Computed values

crystal	symmetry	system	theory	remark	aluminum-27 nuclear quadrupole coupling eQV_zz/h [MHz]	N↑ − N↓ in the atom's Voronoi cell [electrons]
w-AlN	-	Ga_Al-N_i complex, charge +1, spin 1, about Cs symmetry, nucleus: Al with 4 N at 1.85 to 1.90 Å, 1.9 Å from the atom with the most spin	PBEsol on HSE06 geometries	-	13.5	0.038
θ-Al2O3	C2/m	F on O's site next to interstitial H, charge -1, spin 1/2, on the O site with 3 Al at a mean 1.83 Å, about C1 symmetry, nucleus: Al with 6 O at 1.79 to 2.03 Å, 3.24 Å from the atom with the most spin	r²SCAN on HSE06 geometries	this charge is never the stable one	-7.50	0.013